DFT results

| Crystal | Case | Functional | Remark | Migration barrier in the easiest direction minus the bulk's, plus the segregation energy [eV] |
|---|---|---|---|---|
| diffusion of the Si self-interstitial along the coincidence interface of tetragonal WSi2(110) with Si-terminated 3C-SiC(111) | matched at 4:9 surface cells, rotated by 0.2°, SiC strained by -1.7% and -2.5% | DFT (PBEsol) | the same calculation in r2SCAN missed its lab check; an idealized interface | -2.86 |